MoP2 (space group Cmc21), -1.5% uniaxial strain along [100], other dimensions held by LAK -> density of states within about 0.2 eV of the Fermi level 0.145 states/eV per atom
Se1 Sn1 Te1 (space group P63mc) by rVV10 (remark: doubtful: it relaxed to a cell whose proportions differ from the given one's by over 8%) -> density of states within about 0.2 eV of the Fermi level 0.483 states/eV per atom
magnesium tantalum nitride MgTaN2 (space group I41/amd) by HSE06 -> density of states within about 0.2 eV of the Fermi level 0.165 states/eV per atom
MoPt3 (space group Pmmm) by HSE06 -> density of states within about 0.2 eV of the Fermi level 0.543 states/eV per atom, mean Fermi velocity 6.869 10⁵ m/s
1T-PdSe2, +0.75% shear, axes [0001] and [1-100] by GGA-PBEsol -> density of states within about 0.2 eV of the Fermi level 0.405 states/eV per atom, mean Fermi velocity 5.740 10⁵ m/s, energy relative to the unstrained cell 0.048 meV/atom, shear stress 0.144 GPa
Ti-Nb-V-W compound TiNbVW (space group F-43m), pressure: 4.5 GPa by HSE06 -> density of states within about 0.2 eV of the Fermi level 1.260 states/eV per atom, mean Fermi velocity 4.740 10⁵ m/s
ordered W0.5Mo0.5Ru2Ag (space group Amm2) by r²SCAN -> density of states within about 0.2 eV of the Fermi level 0.942 states/eV per atom
Rh-Ni compound Rh2Ni3 (space group I4/mmm) by HSE06 (remark: doubtful: the cell isn't fully relaxed) -> density of states within about 0.2 eV of the Fermi level 0.471 states/eV per atom, spin polarisation near the Fermi level -47.06 %, largest spin moment on one atom 1.211 μB
NbW2 (space group Fd-3m) by LDA -> density of states within about 0.2 eV of the Fermi level 1.162 states/eV per atom
Ti-Nb-Mg compound Ti2NbMg (space group P4/mmm), using the Ti2NbIn cell parameters by HSE06 -> density of states within about 0.2 eV of the Fermi level 0.935 states/eV per atom, mean Fermi velocity 3.313 10⁵ m/s
Ir-Ag-Cu-Al compound IrAgCu2Al4 (space group Cmm2) by mBEEF -> density of states within about 0.2 eV of the Fermi level 0.272 states/eV per atom
ZrTaAu8 (space group Cmmm) by HISS -> density of states within about 0.2 eV of the Fermi level 0.369 states/eV per atom
indium tin antimonide InSnSb (space group P63mc), -2.4% [0001] uniaxial strain by r²SCAN (remark: doubtful) -> density of states within about 0.2 eV of the Fermi level 0.359 states/eV per atom
vanadium telluride V2Te (space group P4/nmm) by r2SCAN+rVV10 -> density of states within about 0.2 eV of the Fermi level 0.841 states/eV per atom
Pt-Au compound Pt5Au (space group P4/mmm) by SG4 -> density of states within about 0.2 eV of the Fermi level 1.484 states/eV per atom
hafnium cobalt germanide HfCoGe2 (space group P4/nmm) by mBEEF -> density of states within about 0.2 eV of the Fermi level 0.411 states/eV per atom